Computed values

Q: What does RPBE at r²SCAN's lattice give for S on C's site next to a vacancy of C in 4H-SiC (P63mc) (4H polytype, charge +1, Cs symmetry, atom: the defect's S, with 4 Si as neighbours)?
A: The largest wavenumber from the one-atom partial Hessian (rest of the lattice frozen) is 412 1/cm.

Q: What does r2SCAN give for Mg on C's site next to interstitial C in C (Fd-3m) (charge -2, C1 but nearly Cs symmetry, atom: the defect's C, with 4 C and 1 Mg as neighbours) (remark: the defect has a further local mode, which wasn't calculated)?
A: The largest wavenumber from the one-atom partial Hessian (rest of the lattice frozen) is 1125 1/cm, the middle principal Einstein frequency of the atom with the rest of the lattice held fixed is 956 1/cm and the lowest vibrational wavenumber from the single-atom partial Hessian (all other atoms frozen) is 905 1/cm.

Task: estimate the HSE06 at r²SCAN's lattice result for C on N's site next to O on N's site in wurtzite AlN (P63mc) (charge 0, Cs symmetry, atom: the defect's C, with 4 Al as neighbours).
Answer: largest wavenumber from the one-atom partial Hessian (rest of the lattice frozen) 787 1/cm